DFT results

Crystal	System	Method	Remark	Result
Al(Me-amd)(CH3)2 adsorption on the Al/Co-terminated (110) surface of CoAl	Me-amd: N,N'-dimethylacetamidinate	rev-vdW-DF2	a bond is so stretched that an adsorbate may be little more than its pieces	carbon–hydrogen bond length in the adsorbate 1.20 angstrom; longest Al–N bond in the adsorbed species 2.06 angstrom; longest C–N bond in the adsorbed species 1.47 angstrom; C–C bond distance in the adsorbate 1.49 angstrom
C2H6 adsorbed on Si-terminated NiSi2(111)	-	rev-vdW-DF2	-	carbon–hydrogen bond length in the adsorbate 1.10 angstrom; C–C bond distance in the adsorbate 1.53 angstrom
Ru(10-11) with adsorbed Ru(C2H5)(CO)	-	rev-vdW-DF2	-	carbon–hydrogen bond length in the adsorbate 1.20 angstrom; carbon–oxygen bond length in the adsorbate 1.25 angstrom
CH3F on the silicon-terminated (021) surface of C49-phase TiSi2 (lattice parameters a < c < b)	-	rev-vdW-DF2	-	carbon–hydrogen bond length in the adsorbate 1.10 angstrom; carbon–fluorine bond length in the adsorbate 1.41 angstrom